Computed values

Calculations on HfPt6V (P4/mmm) with r2SCAN yield an imaginary dielectric function ε_2 (interband only) at 3 eV of 27 and an imaginary dielectric function ε_2 (interband only) at 5 eV of 8.6.
Calculations on Ag5Zn2In2 (P-1) with r2SCAN yield an electronic density of states at the Fermi level N(E_F) of 0.25 per eV per atom.
Calculations on Br10La6Pt (P-1) with r2SCAN+rVV10 yield a calculated lowest direct energy gap with spin–orbit effects of 0.36 eV.
Calculations on La2Ni3Sb4Zn (P-4m2) with r2SCAN yield a mean atomic volume of 21.0 Å^3/atom.